According to r2SCAN+rVV10, the etch step (*GeH)(*Si)2SiH + Cl2(g) → (*GeH)(*Si)SiHCl + *SiCl (Cl2 breaking the Si-Si back bond) on H-terminated Si0.5Ge0.5(100)-(2×1) with one H per dimer atom (at the Si that starts bonded to H at 1.49, Si at 2.35, Si at 2.36 and Ge at 2.46 Å, whose 2.36 Å bond breaks, 1.22 nm² cell) (remark: not checked against measurements; one random arrangement of the alloy) has an adsorption energy before reaction (negative if bound) of -0.30 eV and a reaction energy (from the separated reactants to the product) of -2.27 eV.

At the rev-vdW-DF2 level, P migration (inward) at TaSi2(10-12) (Si termination) (1.0 P atoms/nm², from its most stable site up to 2.15 Å deep to that 2.15 to 4.3 Å deep) (remark: not checked against measurements; a host atom moved far off its site; metastable, as a structure with a displaced host atom lies over 1 eV lower; a lower route may have been missed; the saddle leads to a state with a displaced host atom; not the effective barrier, as the route passes a lower minimum that would trap the atom) shows an energy of the saddle point relative to the starting site (without zero-point energy) of 1.29 eV.

At the RPBE ΔSCF on r2SCAN+rVV10 geometries level, a surface Co atom (bonded to 9 Co, and to O of the adsorbate; 0.1 Å above the adsorbate-free surface's top heavy atom; one of 2 alike) beside intact adsorbed tBuCOOH on bare (0001)-oriented cobalt surface (coverage 1.19 per nm²) (remark: its lab check passed, but had no case like this; its calibration, in a metal, may not carry over; about the mean of a spin-split line) shows a core-level Co 2p3/2 binding energy (from the Fermi level, calibrated to one measured line) of 778.05 eV.

At the r2SCAN on HSE06 geometries level, the N_O–B_Si center in sinoite (Si2N2O) (charge 0, spin 1, about C1 symmetry, nucleus: N with 1 B at 1.56 Å and 2 Si at 1.72 Å, 2.47 Å from the atom with the most spin) shows a quadrupole coupling eQVzz/h of ¹⁴N of -1.95 MHz and a net spin on the atom (in its Voronoi cell) of 0.101 electrons.

According to r²SCAN, an O atom (bonded to 2 In and 2 Zn; to 2 In and 1 Zn without the defect; 2.75 Å from the defect) at an O vacancy holding one H (charge -1; as H on metal; the missing O was bonded to 2 In and 2 Zn; nearest metals Zn at 2.0 Å, In at 2.0 Å, Zn at 2.2 Å, In at 2.4 Å and Zn at 3.1 Å) in a-InGaZnO (In:Ga:Zn = 5:1:6) (remark: not checked against measurements; a learned potential made the glass; it may ionize in a larger cell; metals trap two of the electrons, and in HSE06 such forms are almost never as stable as charge +1; without the cell's charged background, about 0.2 eV higher per unit of positive charge; with the core hole its sign may differ) has an initial-state O 1s binding-energy shift (relative to its element's mean in the defect-free film) of -0.40 eV and an initial-state O 1s binding-energy shift (relative to the same atom without the defect) of -0.04 eV.

According to r2SCAN ΔSCF on r2SCAN+rVV10 geometries, a surface O atom (bonded to 3 Ti, and to Hf of the adsorbate; 0.2 Å above the adsorbate-free surface's top heavy atom) beside reacted Hf(NEtMe)4 (turned into C12H35HfN4 (with H3 from the slab, on O)) on O-terminated TiN(111) (1 ML of O on the sites of the next N layer, with H on one third of the O atoms) (coverage 0.62 per nm²) (remark: its lab check passed, but had no case like this; an idealized termination; other products may be lower; the hole is probably overscreened in this small cell) has a core-level O 1s binding energy (from the Fermi level, calibrated to one measured line) of 531.34 eV.

According to r2SCAN with a full core hole, an O atom (neighbours Ga at 1.85 Å (which has 4 O), Zn at 1.97 Å (4 O), Zn at 2.02 Å (4 O), Zn at 2.12 Å (5 O)) in amorphous Ga-Zn mixed oxide with a molar Ga-to-Zn ratio of 1:2 (defect-free, quenched sample 6, 1 eV broadening, energy scale calibrated to ZnO's measured peak) (remark: such values missed their lab check; a learned potential made the glass) has an onset of the O K-edge absorption (where the cross-section reaches 0.25 Mb) of 532.09 eV, a centroid of the O K-edge absorption (over 528 to 548 eV) of 538.82 eV, a peak energy of the O K-edge absorption (1st of 3 peaks) of 535.2 eV, a peak energy of the O K-edge absorption (2nd of 3 peaks) of 538.6 eV and a peak energy of the O K-edge absorption (3rd of 3 peaks) of 541.0 eV.

At the r²SCAN level, a Zn atom (bonded to 4 O; 2.63 Å from the defect) at interstitial H (charge -1; as a hydroxyl; nearest metals Ga at 2.2 Å, Ga at 2.5 Å, Zn at 2.6 Å, Zn at 2.6 Å and Zn at 2.9 Å) in amorphous Ga-Zn mixed oxide with a molar Ga-to-Zn ratio of 1:5 (remark: not checked against measurements; a learned potential made the glass; it may ionize in a larger cell; metals trap two of the electrons, and in HSE06 such forms are almost never as stable as charge +1; without the cell's charged background, about 0.2 eV higher per unit of positive charge; with the core hole its sign may differ) shows an initial-state Zn 1s binding-energy shift (relative to its element's mean in the defect-free film) of -0.27 eV and an initial-state Zn 1s binding-energy shift (relative to the same atom without the defect) of 0.26 eV.

According to harmonic transition-state theory on rev-vdW-DF2, CCCC(CF)O* → CCCC(C)O* + F* on Al/Cu-terminated θ-CuAl2(101) (remark: this method missed its lab check on barriers; a lower minimum than the products' lies just after the saddle; the barrier may be far too high, as the top wasn't joined to the reactant; no saddle, as the path falls straight to the products) has a log10 of the backward rate constant in s⁻¹ (300 °C, per site at unit coverages) of -9.5.

At the HSE06 on r2SCAN geometries level, a Ga atom (with a share of the trapped electrons; neighbours O at 1.87, 1.89 and 1.92 Å; nearest metal Zn at 2.35 Å; 3.46 Å from the defect) at interstitial H (charge -1; as a hydroxyl; nearest metals Zn at 2.6 Å, In at 2.7 Å, Ga at 3.4 Å, Ga at 3.5 Å and Zn at 3.6 Å) in a-InGaZnO4 (low density, 5.24 g/cc) (remark: such values missed their lab check; a learned potential made the glass; metals trap two of the electrons, and in HSE06 such forms are almost never as stable as charge +1; includes a lasting rearrangement of the glass; the sign means little, as η is near 1) shows a quadrupole coupling C_Q of ⁷¹Ga of -26.1 MHz and a field-gradient asymmetry η of 0.96.

At the r2SCAN ΔSCF on HSE06 geometries level, a Si atom (bonded to 3 N at 1.72 to 1.86 Å and 1 Si at 2.46 Å; 3.5 Å from the defect's centre; 0.3 Å into the amorphous Si3N4 from the interface) at interstitial H (charge +1; 0.4 Å into the Si from the interface) in a stack of Si3N4/Si(001) (remark: atoms' shifts narrowly missed their lab check; one small model of the interface; the frozen core made Si's shifts 12% too large in test molecules; includes this model's interface dipole) shows a core-level Si 2p binding-energy shift (relative to the mean line inside the Si without the defect) of 2.26 eV.

According to PBE0-D3(BJ)/SMD//B3LYP-D4, the attack of two HF molecules in water that cleaves the Si–O bond of Si(OSiH3)3-OSiH3 (a molecular model of SiO2) (3 further explicit waters, etchant at 1 mol/L, its parts already together, associative path) (remark: this method missed its lab check) has a Gibbs energy barrier at 25 °C (largest rise from the reactants or any minimum reached first) of 75.5 kJ/mol and a log10 of the Eyring rate per bond in s⁻¹ (25 °C, 1 mol/L of preassociated etchant) of -0.4.

At the r2SCAN+rVV10 + spin-orbit coupling level, Ca_W in free-standing monolayer 2H-WSe2 (remark: such values missed their lab check) shows a transition level above valence band (+1/0) of -0.27 eV, a transition level below conduction band (+1/0) of 1.69 eV, a transition level relative to the vacuum level (+1/0) of -5.36 eV, a transition level above valence band (0/-1) of 0.59 eV, a transition level below conduction band (0/-1) of 0.83 eV and a transition level relative to the vacuum level (0/-1) of -4.50 eV.

At the HSE06 level, a defect pair of vanadium on the Si site and Mg on the Si site in 4H-SiC (in its lowest form at each charge) (remark: its two charges lie on unlike sites or axes; not checked against measurements) shows a transition level above the valence band top at a hydrostatic volume change of -1.5% (-1/-2) of 2.084 eV, a transition level above the valence band top at a hydrostatic volume change of +1.5% (-1/-2) of 1.980 eV, a transition level above the valence band top at -2% biaxial strain in the (001) plane (-1/-2) of 1.995 eV, a transition level above the valence band top at +2% biaxial strain in the (001) plane (-1/-2) of 1.887 eV, a transition level above the valence band top at -1% strain under uniaxial stress along [100] in the most favourable orientation (-1/-2) of 1.938 eV and a transition level above the valence band top at +1% strain under uniaxial stress along [100] in the most favourable orientation (-1/-2) of 1.968 eV.

At the ωB97M-V//ωB97X-D3(BJ) level, gaseous Co(CO)(NO)(py) (name: carbonyl(nitrosyl)(pyridine)cobalt) (remark: spin-contaminated) shows a Co 3d share of the orbital emptied by vertical ionization of 90 %, a Co 4s share of the orbital emptied by vertical ionization of 8 % and a root-mean-square radius of the orbital emptied by vertical ionization of 0.9 Å.

According to harmonic transition-state theory on optB88-vdW//rev-vdW-DF2, the reaction Rh(acac)(cod)* → Rh(cyclo[CH2CH2CHCHCH2CHCHCH])(acac)* + H* on Rh(111) precovered with 11.4 Al per nm² (1.57 nm² cell, acac: acetylacetonate, cod: 1,5-cyclooctadiene) (remark: the same calculation in rev-vdW-DF2 missed its lab check on clean surfaces' barriers; a bond is so stretched that an adsorbate may be little more than its pieces; the layer has a lower arrangement that the search missed; the search may have missed a lower arrangement of the layer; may be too fast, as any rise to the separated fragments isn't counted) has a log10 of the forward rate constant in s⁻¹ (200 °C) of 0.0, a log10 of the forward rate constant in s⁻¹ (300 °C) of 2.3 and a log10 of the forward rate constant in s⁻¹ (400 °C) of 3.9.

At the rev-vdW-DF2 level, the reaction Ir(Me-amd)(CO)2* → Ir(CH3NC(CH3)NCH2)(CO)2* + H* on Ir(111) precovered with 6.2 CH3 per nm² (1.61 nm² cell, Me-amd: N,N'-dimethylacetamidinate) (remark: this method missed its lab check on clean surfaces' barriers) shows an activation barrier from the adsorbed reactant of 0.85 eV, an energy of the transition state relative to the gas-phase reactant of -0.94 eV and an energy of the transition state less that on the clean surface, both relative to the gas of 1.98 eV.

At the r2SCAN with HSE06 band edges + a hydrogenic model with r2SCAN's band mass level, Li on Zn's site in MgZn7Se8 in F-43m (an ordered alloy, on the 4b site with 4 Se neighbours at a mean 2.47 Å, in the growth that favours it most, with chemical potentials relative to the elements of -2.13 eV for Li and -1.67 eV for Zn) (remark: not checked against measurements) shows a formation energy with Fermi level at valence band top (charge 0) of 1.16 eV.

According to r2SCAN on r2SCAN+rVV10 geometries, a C atom (bonded to 3 H and N; one of 8 alike) of intact adsorbed Hf(NMe2)4 on hydroxylated monoclinic HfO2(-111), with 2.3 terminal OH, 2.3 bridging OH and 2.3 H2O per nm² (coverage 0.76 per nm²) (remark: at best metastable, as a reacted form is lower; a bond of the surface opens) has a Bader charge of C (ground state) of 0.32 e, a Bader charge of C (with the core hole, counting its charge) of -0.77 e, an adsorbate's gain of Bader electrons with the core hole (which overstates the charge transfer) of 0.09 and a range of the initial-state C 1s shifts over the like atoms (highest less lowest) of 0.53 eV.

At the ωB97M(2) with measured sublimation enthalpies and rev-vdW-DF2's formation energy of the solid level, the reaction Ni(iPr-amd)2(g) + 1/2 [Al(N(CH3)2)3]2(g) → NiAl(s) + 2 CH3CH(CH3)NC(CH3)NC(CH3)CH3(g) + 3/2 HN(CH3)2(g) + 3/2 CH3NCH2(g) + H2(g) (iPr-amd: N,N'-diisopropylacetamidinate) (remark: the same calculation in ωB97M-V missed its lab check) shows a reaction enthalpy at 298 K of 3.22 eV.

At the PBEsol ΔSCF on HSE06 geometries level, an O atom (bonded to 3 Al at 1.76 to 1.86 Å; 3.8 Å from the defect's centre; 4.6 Å into the amorphous Al2O3 from the interface) at an O vacancy with added 2 F (charge 0; 2.3 Å into the amorphous Al2O3 from the interface) in a stack of bilayer of a-Al2O3 on top of a-InGaZnO4 (remark: atoms' shifts narrowly missed their lab check; one small model of the interface) shows a core-level O 1s binding-energy shift (relative to the same atom without the defect) of -0.31 eV, an initial-state part of the O 1s shift (relative to the same atom without the defect) of -0.50 eV and a final-state (screening) part of the O 1s shift (relative to the same atom without the defect) of 0.19 eV.

At the LAK on r2SCAN geometries level, a Ga atom (bonded to 4 O; 3.47 Å from the defect) at an O vacancy (charge +2; the missing O was bonded to 3 Ga; nearest metals Ga at 2.4 Å, Ga at 2.7 Å, Ga at 2.9 Å, Ga at 3.3 Å and Ga at 3.5 Å) in a-InGaZnO (In:Ga:Zn = 1:4:1) (remark: such values missed their lab check; a learned potential made the glass) shows a quadrupole coupling C_Q of ⁷¹Ga of 13.2 MHz.

At the r2SCAN+rVV10 level, a single Co adatom on one layer of pseudomorphic Pd on Cu(100) (remark: the adatom is partly embedded, or the surface buckles under it; the added element's arrangement is assumed) shows a distance to the nearest Pd atom (at its lowest site) of 2.46 Å, a height above the clean surface's outermost atom (at its lowest site) of 1.56 Å, a Bader charge (at its lowest site) of 0.51 e and a magnitude of its Hirshfeld spin moment (at its lowest site) of 2.49 μB.

According to PBE0-D3(BJ)/SMD//B3LYP-D4, the aqueous cleavage of the Si-N bond of Si(CH3)(NH2)2-NHSiH3 (a cluster model of SiCN) by H3PO4 with H3O⁺ (3 further explicit waters, etchant at 1 mol/L, its parts already together, associative path) (remark: this method missed its lab check; probably overstates the barrier, as another protonated group would leave first; ωB97M-V's Si-N barriers are far below those from measured etch rates) has a Gibbs energy barrier at 25 °C (largest rise from the reactants or any minimum reached first) of 43.2 kJ/mol and a log10 of the Eyring rate per bond in s⁻¹ (25 °C, 1 mol/L of preassociated etchant) of 5.2.

According to harmonic transition-state theory on rev-vdW-DF2, MoOF4(ads) → MoOF3(ads) + F(ads) on Mo(110) at a B precoverage of 23.2 nm⁻² (1.12 nm² cell) (remark: this method missed its lab check on clean surfaces' barriers; DFT didn't follow the whole path; may be too fast, as any rise to the separated fragments isn't counted) has a log10 of the forward rate constant in s⁻¹ (200 °C) of 10.7, a log10 of the forward rate constant in s⁻¹ (300 °C) of 11.0, a log10 of the forward rate constant in s⁻¹ (400 °C) of 11.2 and a log10 of the reaction probability per collision from the gas (300 °C) of -0.7.

According to r2SCAN+rVV10, a C atom (in C6H18N3Zr; bonded to 3 H and N; one of 6 alike) of reacted Zr(NMe2)4 (split into C6H18FN3Zr (with F from the slab, with no bond to the surface) and C2H6N (on Si)) on β-Si3N4 (0001) surface holding 6.0 F atoms and 6.0 NH species per nm² (coverage 0.67 per nm²) (remark: other products may be lower) has a bond length C-H of 1.10 Å, a bond length C-N of 1.45 Å and a height above the adsorbate-free surface's top heavy atom of 2.7 Å.

At the r2SCAN+rVV10 level, a single Pd adatom on Zn(0001) (remark: this method missed its lab check on barriers) shows a hopping diffusion barrier in the easiest direction of 0.062 eV.

According to RPBE//rev-vdW-DF2, the surface step Al(CH3)ClI* → AlClI* + CH3* on Al-terminated ZrAl3(110) with the D0₂₃ structure has an activation barrier from the adsorbed reactant of 0.28 eV and an energy of the transition state relative to the gas-phase reactant of -0.85 eV.

According to B3LYP-D4/C-PCM with no outer waters, the monocation [Fe(C4H5O6)(H2O)4]⁺ in water solution (octahedral, quintet, ligand bound by 1 alcohol OH and 1 carboxyl O, protonated at alcohol O, carboxyl O and coordinated alcohol O; ligand, in any protonation state: L-tartrate) has a bond length from Fe to the ligand's carboxyl O of 2.047 Å, a bond length from Fe to the ligand's alcohol OH of 2.230 Å, a shortest bond length from Fe to water of 2.141 Å and a longest bond length from Fe to water of 2.193 Å.

According to r2SCAN ΔSCF on HSE06 geometries, a Ga atom (bonded to 4 O at 1.85 to 1.92 Å and 1 H at 1.95 Å; bonded to the added H; 1.0 Å into the amorphous InGa3Zn2O8 from the interface) at an O vacancy with added 2 H (charge +2; 0.1 Å into the amorphous Al2O3 from the interface) in a stack of bilayer of a-Al2O3 on top of a-InGa3Zn2O8 (remark: atoms' shifts narrowly missed their lab check; one small model of the interface; includes a wider rearrangement of the stack) has a core-level Ga 2p binding-energy shift (relative to the mean line inside the amorphous InGa3Zn2O8 without the defect) of 0.59 eV.

At the r2SCAN with HSE06 band edges level, the Au_Be defect in wurtzite BeO in P6_3mc (remark: this method missed its lab check on levels) shows a zero phonon line (electron capture at charge 0) of 5.95 eV, a relaxation energy (electron capture at charge 0) of 1.17 eV, a mean phonon energy (electron capture at charge 0) of 93 meV, a lower bound on the Huang Rhys factor (electron capture at charge 0) of 12.6, a classical barrier to nonradiative capture (electron capture at charge 0) of 4.88 eV and an emission width at 300 K (electron capture at charge 0) of 0.80 eV.

According to PBEsol ΔSCF on r2SCAN+rVV10 geometries, a surface O atom (bonded to 5 La; 3.2 Å below the adsorbate-free surface's top heavy atom) beside the adsorbed product of the step O-H* + O-Hf(C5H5)(NMe2)2* → (O)2Hf(C5H5)(NMe2)* + HNMe2 (earlier: HfCp(NMe2)3 binds at O-H and loses NMe2 as HNMe2) on La2O3(0001) (hexagonal, hydroxylated, 10.0 OH/nm²) (coverage 0.83 per nm²) (remark: its lab check passed, but had no case like this; one of several forms of this termination; the surface is metastable, as it has a lower form; the substrate's O line converged slowly; the product may have lower forms; a little less sure, as it converged slowly) has a core-level O 1s binding-energy shift (relative to the substrate's own line) of -0.39 eV.